an adatom of Pd on free-standing monolayer 1T-SnS2 / r2SCAN+rVV10 (remark: not checked against measurements) / binding energy of the free neutral atom to the sheet (positive if bound) 3.63 eV
amorphous indium gallium zinc oxide with an atomic ratio of In:Ga:Zn = 2:3:1, Ga atom (bonded to 4 O; 3.03 Å from the defect) at interstitial H (charge +1; as a hydroxyl; nearest metals Ga at 2.6 Å, In at 2.6 Å, Ga at 2.7 Å, In at 2.8 Å and In at 3.0 Å) / LAK on r2SCAN geometries (remark: such values missed their lab check; a learned potential made the glass) / C_Q (e²qQ/h) of ⁷¹Ga 12.4 MHz
SiO2(101) surface (α-cristobalite) bearing 4.9 OH/nm² as single silanols, reaction O-GaMe2* + NH3 → O-GaMe(NH2)* + CH4 (co-reactant's ligand exchange; following O-H* + GaMe3 → O-GaMe2* + CH4; the grafted Ga is bonded to one O and one OH of the surface), 1.63 nm² cell / transition-state theory on RPBE//r2SCAN+rVV10 (remark: r2SCAN+rVV10 missed its lab check on barriers) / log10 of the gas-surface reaction rate in s⁻¹ per free site at a reactant gas pressure of 1 Torr and 200 °C -5.5 / log10 of the gas-surface reaction rate in s⁻¹ per free site at a reactant gas pressure of 1 Torr and 300 °C -4.3 / log10 of the gas-surface reaction rate in s⁻¹ per free site at a reactant gas pressure of 1 Torr and 400 °C -3.4 / log10 of the rate coefficient in s⁻¹ for crossing the barrier out of the adsorbed state at 100 °C -6.4 / log10 of the rate coefficient in s⁻¹ for crossing the barrier out of the adsorbed state at 200 °C -2.7 / log10 of the rate coefficient in s⁻¹ for crossing the barrier out of the adsorbed state at 300 °C -0.3
one added water molecule (whole or as two hydroxyls) in amorphous In-Ga-Zn oxide (In:Ga:Zn = 3:2:1), mean over sites beside voids / HSE06 (relaxed in HSE06) (remark: a learned potential made the glass; not checked against measurements, and a related check on crystals missed) / E(2 OH) − E(intact molecule) -0.51 eV
diamond cubic silicon [Fd-3m, #227], Sb–N defect pair (Sb_{Si}–N_{i}), charge +2, Cs symmetry, atom: the defect's N, with 3 Si as neighbours / DFT-r2SCAN / largest eigenvalue of the on-site force-constant matrix (all other atoms held fixed) 30.3 eV/Å² / middle eigenvalue of the on-site force-constant matrix with all other atoms held fixed 28.6 eV/Å² / on-site force constant along the softest direction (all other atoms fixed) 3.55 eV/Å²
reaction SiClI* → SiI* + Cl* on Si-terminated ZrSi2(021) (axes c < a < b) / harmonic transition-state theory on r2SCAN+rVV10//rev-vdW-DF2 (remark: the same calculation in rev-vdW-DF2 missed its lab check on barriers; the saddle is mainly another motion than the bond's breaking) / log10 kf(200 °C) in s⁻¹ 8.7 / log10 kf(300 °C) in s⁻¹ 9.4 / log10 kf(400 °C) in s⁻¹ 9.8 / log10 of the reverse rate coefficient in s⁻¹ per surface site at 300 °C, for unit coverages of the reacting species 1.5
a single Ru adatom on Ta(110) with Sb in a quarter of its top layer / RPBE (remark: not checked against measurements; probably depends on the cell's size; the added element's arrangement is assumed) / activation energy for adatom hopping along the easiest direction 1.012 eV / exchange diffusion barrier with a surface atom 0.438 eV
a 5-layer stack of MoS2 in AbA BcB CaC AbA BcB stacking, sites lettered from the bottom, anions in capitals / rev-vdW-DF2 (remark: not checked against measurements) / calculated band gap Eg 0.90 eV
cobalt monosilicide (CoSi) [P213, #198], (201)-oriented surface, outer planes as cut: Co/Co/Co/Si at depths of 0.0/0.4/0.6/0.8 Å / r2SCAN+rVV10//rev-vdW-DF2 (remark: not checked against measurements) / E_surf (at mid-range chemical potentials) 2.95 J/m²
bare ruthenium(0001), tricarbonyl(trimethylenemethane)ruthenium adsorbed on a full inhibitor layer of trichloro(propyl)silane (bound by Si(nPr)Cl3 → SiC3H7Cl* + 2 Cl*; 1.3 per nm²), less one molecule per cell,, 1.57 nm² cell, gas at 10 Pa / transition-state theory on r2SCAN+rVV10 (remark: not checked against measurements; with estimated vibrations) / log10 θ_mol,eq (fractional, non-reactive) at 250 °C 0.0
H interstitial inside the layer of free-standing monolayer 1T-PtSe2 / dielectric-dependent range-separated hybrid r2SCAN / favored charge state with the Fermi energy at the gap centre 0.00 e / largest stable q (signed) 1 e / q_min (stable charge states) -1 e
Ga-doped, O-deficient tetragonal Hf0.5Zr0.5O2 (P42/nmc) with Ga on 6.25% of cation sites and compensating vacancies on 1.56% of O sites, clamped to the polar phase's (111) plane at +1% biaxial strain, in its own lowest orientation, one quasi-random Hf15Zr15Ga2O63 cell / r2SCAN+rVV10 (remark: the tetragonal cell is distorted, and is tetragonal only on average) / theoretical density 8.068 g/cm3 / effective frequency of the polar phonons 231 cm⁻¹